Computed values

With rev-vdW-DF2, we obtain for the reaction Ir(EtCp)(cod)* → Ir(EtCp)* + cod* on Ir(211) precovered with 7.7 NH per nm² (1.82 nm² cell, cod: 1,5-cyclooctadiene) (remark: this method missed its lab check on clean surfaces' barriers; an adsorbed state may be short-lived; the path may rise further; only an estimate, as no saddle converged) an energy barrier for the surface reaction from the adsorbed initial state of 2.38 eV.
With RPBE//rev-vdW-DF2, we obtain for the reaction SiH3CH3* → CH3* + SiH3* on Ni/Si-terminated NiSi(111) precovered with 1.9 (EtCp) per nm² (in-plane cell area 1.54 nm²) (remark: only an estimate, as no saddle converged; the reactant is unbound in this method, so this means little) an energy barrier for the surface reaction from the adsorbed initial state of 1.08 eV.
With rev-vdW-DF2, we obtain for the dissociation of adsorbed HI into adsorbed H and I on Mo(110) with 1.8 preadsorbed CH<sub>2</sub>CHCHCH<sub>2</sub> per nm² (in-plane cell area 1.12 nm²) (remark: this method missed its lab check on clean surfaces' barriers; the layer has a lower arrangement that the search missed; the saddle is mainly another motion than the bond's breaking) an energy barrier for the surface reaction from the adsorbed initial state of 0.15 eV and a transition-state energy relative to the separately adsorbed products of 2.79 eV.
Calculations on the surface reaction MoO<sub>2</sub>Br<sub>2</sub>* → MoOBr<sub>2</sub>* + O* on silicon-terminated Mo<sub>3</sub>Si(110) precovered with 3.7 N(CH<sub>3</sub>)<sub>2</sub>/nm² (in-plane cell area 1.35 nm²) with optB88-vdW//rev-vdW-DF2 (remark: the same calculation in rev-vdW-DF2 missed its lab check on clean surfaces' barriers; the layer rearranges into a higher form than its reference, and a lower one may exist; the search may have missed a lower arrangement of the layer) yield an energy barrier for the surface reaction from the adsorbed initial state of 0.54 eV, an apparent activation barrier, referenced to the gas-phase reactant of -2.08 eV and a transition-state energy relative to that on the clean surface, both referenced to the gas phase of 0.50 eV.
With optB88-vdW//rev-vdW-DF2, we obtain for SiH<sub>3</sub>Cl* → SiH<sub>2</sub>Cl* + H* on the Si-terminated tetragonal MoSi<sub>2</sub>(112) surface with 1.8 C<sub>6</sub>H<sub>6</sub>/nm² preadsorbed (in-plane cell area 1.65 nm²) (remark: the same calculation in rev-vdW-DF2 missed its lab check on clean surfaces' barriers; DFT didn't follow the whole path) an energy barrier for the surface reaction from the adsorbed initial state of 0.43 eV and an apparent activation barrier, referenced to the gas-phase reactant of -0.10 eV.
With r2SCAN+rVV10//rev-vdW-DF2, we obtain for the reaction Hf(cyclo[CCHCHCHCH])CpCl* → HfCpCl* + cyclo[CCHCHCHCH]* on Hf/N-terminated HfN(100) (remark: the same calculation in rev-vdW-DF2 missed its lab check) an energy barrier for the surface reaction from the adsorbed initial state of 1.16 eV.
Calculations on the reaction SiH2Cl2* → SiHCl2* + H* on Si-terminated PtSi(011) (axes b < a < c) precovered with 5.1 F per nm² (1.58 nm² cell) with r2SCAN+rVV10//rev-vdW-DF2 (remark: the same calculation in rev-vdW-DF2 missed its lab check on clean surfaces' barriers) yield an energy barrier for the surface reaction from the adsorbed initial state of 0.46 eV and a transition-state energy relative to the separately adsorbed products of 0.58 eV.
Calculations on Cl elimination from adsorbed SiBr<sub>2</sub>Cl<sub>2</sub> to adsorbed SiBr<sub>2</sub>Cl on Si-terminated ZrSi<sub>2</sub>(021) (lattice axes c < a < b) with optB88-vdW//rev-vdW-DF2 (remark: the same calculation in rev-vdW-DF2 missed its lab check; DFT didn't follow the whole path) yield an energy barrier for the surface reaction from the adsorbed initial state of 0.22 eV and an apparent activation barrier, referenced to the gas-phase reactant of -0.34 eV.
Calculations on the reaction SiH2Cl* → SiHCl* + H* on Si/Ti-terminated Ti5Si3(0001) with rev-vdW-DF2 (remark: this method missed its lab check; the program warned about an electronic state) yield an energy barrier for the surface reaction from the adsorbed initial state of 0.37 eV.
Calculations on Ru(CO)<sub>2</sub>* dissociation into Ru(CO)* and CO* on the Al/Ru-terminated RuAl(110) surface with r2SCAN+rVV10//rev-vdW-DF2 (remark: the same calculation in rev-vdW-DF2 missed its lab check; the slab's lower magnetic state isn't used; the top lies below the separated reactants or products) yield an energy barrier for the surface reaction from the adsorbed initial state of 0.41 eV.
Calculations on the surface reaction CH<sub>3</sub>CNCH<sub>3</sub>_ads → CH<sub>3</sub>CNCH<sub>2</sub>_ads + H_ads on CoSi<sub>2</sub>(110), Co/Si termination with rev-vdW-DF2 (remark: this method missed its lab check) yield an energy barrier for the surface reaction from the adsorbed initial state of 1.13 eV.
Calculations on decomposition of SiH<sub>2</sub>I<sub>2</sub>* to SiH<sub>2</sub>I* + I* on Ru/Si-terminated RuSi(110) in the CsCl structure type, preloaded with 14.4 Si/nm² (in-plane cell area 0.97 nm²) with r2SCAN+rVV10//rev-vdW-DF2 (remark: the same calculation in rev-vdW-DF2 missed its lab check on clean surfaces' barriers) yield an energy barrier for the surface reaction from the adsorbed initial state of 0.74 eV and an apparent activation barrier, referenced to the gas-phase reactant of 0.20 eV.
With optB88-vdW//rev-vdW-DF2, we obtain for the reaction P(CH3)3* → P(CH3)2* + CH3* on Al/Cu-terminated θ-CuAl2(101) (remark: the same calculation in rev-vdW-DF2 missed its lab check) an energy barrier for the surface reaction from the adsorbed initial state of 1.81 eV and an apparent activation barrier, referenced to the gas-phase reactant of 0.59 eV.
Calculations on the reaction Al(CH<sub>3</sub>CH(CH<sub>2</sub>)CH<sub>3</sub>)3* → Al(CH<sub>3</sub>CH(CH<sub>2</sub>)CH<sub>3</sub>)2* + CH<sub>3</sub>CH(CH<sub>2</sub>)CH<sub>3</sub>* on Al/Sc-terminated Al<sub>3</sub>Sc(111) precovered with 6.9 Br per nm² (in-plane cell area 2.03 nm²) with RPBE//rev-vdW-DF2 (remark: the reactant is unbound in this method, so this means little) yield an energy barrier for the surface reaction from the adsorbed initial state of 1.67 eV.
Calculations on HCOO* → HCO* + O* on Pt(111) with rev-vdW-DF2 (remark: this method missed its lab check) yield an energy barrier for the surface reaction from the adsorbed initial state of 1.56 eV.
With optB88-vdW//rev-vdW-DF2, we obtain for the reaction SiH3Cl* → SiH2Cl* + H* on Si-terminated tetragonal WSi2(112) precovered with 16.9 F per nm² (1.24 nm² cell) (remark: the same calculation in rev-vdW-DF2 missed its lab check on clean surfaces' barriers; the surface itself rearranges; the layer has a lower arrangement that the search missed; the barrier may be too high, as the path starts above the reactants' lowest state; the layer rearranges into a higher form than its reference, and a lower one may exist; may include a further rebuilding of the surface) an energy barrier for the surface reaction from the adsorbed initial state of 2.39 eV.
With optB88-vdW//rev-vdW-DF2, we obtain for RhCl3* → RhCl2* + Cl* on Rh(111) precovered with 7.0 CH3/nm² (1.01 nm² cell) (remark: the same calculation in rev-vdW-DF2 missed its lab check on clean surfaces' barriers; the saddle has no imaginary mode on a rigid slab) an energy barrier for the surface reaction from the adsorbed initial state of 0.58 eV and an apparent activation barrier, referenced to the gas-phase reactant of -3.14 eV.
Calculations on Si<sub>2</sub>H<sub>6</sub>* dissociation to SiH<sub>3</sub>SiH<sub>2</sub>* + H* over Si-terminated HfSi(210) (lattice constants b < c < a) with RPBE//rev-vdW-DF2 (remark: an adsorbate has partly split) yield an energy barrier for the surface reaction from the adsorbed initial state of 0.50 eV.
With rev-vdW-DF2, we obtain for the reaction CH2CH(CH2)N* → CH2CHCH2* + N* on Al-terminated NiAl(100) (remark: this method missed its lab check) an energy barrier for the surface reaction from the adsorbed initial state of 1.10 eV.
With RPBE//rev-vdW-DF2, we obtain for the surface reaction CH<sub>3</sub>OH* → CH<sub>3</sub>O* + H* over Ru(0001) at a chd coverage of 1.9 per nm² (1.59 nm² cell, chd: 1,3-cyclohexadiene) (remark: the reactant is unbound in this method, so this means little) an energy barrier for the surface reaction from the adsorbed initial state of 0.69 eV.
Calculations on dissociation of adsorbed cyclo[CCHCHCHCH] into adsorbed cyclo[CCCHCHCH] and adsorbed H on the Al/Cu-terminated η2-CuAl(001) slab (axis convention b < c < a) with RPBE//rev-vdW-DF2 yield an energy barrier for the surface reaction from the adsorbed initial state of 1.91 eV.
With optB88-vdW//rev-vdW-DF2, we obtain for the CH<sub>3</sub>CC* → CH<sub>2</sub>CC* + H* step on Al-terminated D0₂₃-ZrAl<sub>3</sub>(110) (remark: the same calculation in rev-vdW-DF2 missed its lab check) an energy barrier for the surface reaction from the adsorbed initial state of 1.16 eV.
With rev-vdW-DF2, we obtain for the reaction SiH3CH3* → CH3* + SiH3* on Ni-terminated δ-Ni2Si(100) (axes b < a < c) precovered with 13.4 Si per nm² (in-plane cell area 1.05 nm²) (remark: this method missed its lab check on clean surfaces' barriers; the surface itself rearranges) an energy barrier for the surface reaction from the adsorbed initial state of 1.50 eV, a transition-state energy relative to the separately adsorbed products of 2.80 eV and an apparent activation barrier, referenced to the gas-phase reactant of 1.11 eV.
With optB88-vdW//rev-vdW-DF2, we obtain for Ta(NH)I<sub>3</sub>* dissociation to TaNI<sub>3</sub>* + H* over ε-TaN(10-11) with N termination (remark: the same calculation in rev-vdW-DF2 missed its lab check; a pose with a barely broken bond is lower; further bonds break past the saddle) an energy barrier for the surface reaction from the adsorbed initial state of 1.17 eV.
With RPBE//rev-vdW-DF2, we obtain for the reaction Al(CH3CH(CH2)CH3)3* → Al(CH3CH(CH2)CH3)2* + CH3CH(CH2)CH3* on Al-terminated Ni2Al3(10-11) (remark: the reactant is unbound in this method, so this means little) an energy barrier for the surface reaction from the adsorbed initial state of 0.01 eV.
Calculations on the surface reaction SiHCl<sub>3</sub>* → SiHCl<sub>2</sub>* + Cl* on silicon-terminated NiSi<sub>2</sub>(111) precovered with 1.7 PF<sub>3</sub>/nm² (in-plane cell area 1.15 nm²) with optB88-vdW//rev-vdW-DF2 (remark: the same calculation in rev-vdW-DF2 missed its lab check on clean surfaces' barriers; DFT didn't follow the whole path) yield an energy barrier for the surface reaction from the adsorbed initial state of 0.45 eV and an apparent activation barrier, referenced to the gas-phase reactant of -0.14 eV.
With r2SCAN+rVV10//rev-vdW-DF2, we obtain for the dissociation of adsorbed IrF<sub>6</sub> into adsorbed IrF<sub>5</sub> and F on Al/Ir-terminated IrAl(110) at a preadsorbed Ir coverage of 15.6 nm⁻² (in-plane cell area 1.02 nm²) (remark: the same calculation in rev-vdW-DF2 missed its lab check on clean surfaces' barriers; DFT didn't follow the whole path) an energy barrier for the surface reaction from the adsorbed initial state of 0.39 eV, an apparent activation barrier, referenced to the gas-phase reactant of -2.42 eV and a transition-state energy relative to that on the clean surface, both referenced to the gas phase of 2.09 eV.
With rev-vdW-DF2, we obtain for the reaction W(C6H6)* → W* + C6H6* on W(110) (remark: this method missed its lab check; an adsorbate's ring lies on the surface, and has nearly left its metal) an energy barrier for the surface reaction from the adsorbed initial state of 0.43 eV.
Calculations on the SiH<sub>3</sub>Cl* → SiH<sub>3</sub>* + Cl* step on a CoSi(100) slab with Co/Si termination and 2.6 acac per nm² already adsorbed (1.56 nm² cell, acac: acetylacetonate) with rev-vdW-DF2 (remark: this method missed its lab check on clean surfaces' barriers; the barrier may be too high, as the path starts above the reactants' lowest state) yield an energy barrier for the surface reaction from the adsorbed initial state of 0.67 eV, a transition-state energy relative to the separately adsorbed products of 0.82 eV and an apparent activation barrier, referenced to the gas-phase reactant of 0.18 eV.
Calculations on the reaction AlH3(N(CH3)3)* → AlH3* + N(CH3)3* on Al-terminated Al3Ti(110) precovered with 17.1 Al per nm² (in-plane cell area 1.4 nm²) with r2SCAN+rVV10//rev-vdW-DF2 (remark: the same calculation in rev-vdW-DF2 missed its lab check on clean surfaces' barriers) yield an energy barrier for the surface reaction from the adsorbed initial state of 1.04 eV, an apparent activation barrier, referenced to the gas-phase reactant of -0.11 eV and a transition-state energy relative to that on the clean surface, both referenced to the gas phase of 0.87 eV.
Calculations on the splitting of surface-bound BH<sub>2</sub>OCH(CH<sub>2</sub>N(CH<sub>3</sub>)<sub>2</sub>)(CH<sub>3</sub>) into surface-bound BHOCH(CH<sub>2</sub>N(CH<sub>3</sub>)<sub>2</sub>)(CH<sub>3</sub>) and one hydrogen adatom on the (111) face of nickel with r2SCAN+rVV10//rev-vdW-DF2 (remark: the same calculation in rev-vdW-DF2 missed its lab check; a lower, chelated state may have been missed) yield an energy barrier for the surface reaction from the adsorbed initial state of 0.04 eV.
With optB88-vdW//rev-vdW-DF2, we obtain for the reaction AlCl3* → AlCl2* + Cl* on Al-terminated γ-TiAl(110) precovered with 17.5 Al per nm² (1.37 nm² cell) (remark: the same calculation in rev-vdW-DF2 missed its lab check on clean surfaces' barriers) an energy barrier for the surface reaction from the adsorbed initial state of 0.27 eV, an apparent activation barrier, referenced to the gas-phase reactant of -1.31 eV and a transition-state energy relative to that on the clean surface, both referenced to the gas phase of 0.46 eV.